- triclinic Sr$_3$Ni$_8$B$_8$ (P-1, #2): r2SCAN meta-GGA ΔE$_f$ -0.35 eV/atom
- monoclinic LiSr$_3$MoO$_6$ (C2/c, #15): r2SCAN meta-GGA (remark: the magnetic order is undecided) maximum local magnetic moment 0.49 Bohr magnetons, J$_s$ 0.08 T, E(lowest non-FM order) − E(FM) 0.0 meV per magnetic atom